{"formula": "defect complex of an oxygen vacancy and an added fluorine atom near the a-La2O3/a-SiO2 heterointerface", "case": "at a depth of 1.8 Å in amorphous La2O3 from interface 1", "xc": "HISS", "remark": "one site in one model; shallow levels aren't counted; includes a wider rearrangement of the stack", "energetically favored charge state with the Fermi level at the top of the valence band of amorphous La2O3 [e]": 3, "stable charge q with the Fermi energy at the amorphous La2O3 conduction-band edge [e]": -1}
{"formula": "interstitial H near the a-La2O3/a-HfO2 interface", "case": "charge-dependent bonding (+1: 1 La + 1 O, -1: 3 La), 5.3 Å within a-La2O3 from interface 2", "xc": "HSE06", "remark": "one site in one model; shallow levels aren't counted; includes a wider rearrangement of the stack", "energetically favored charge state with the Fermi level at the top of the valence band of amorphous La2O3 [e]": 1, "stable charge q with the Fermi energy at the amorphous La2O3 conduction-band edge [e]": -1}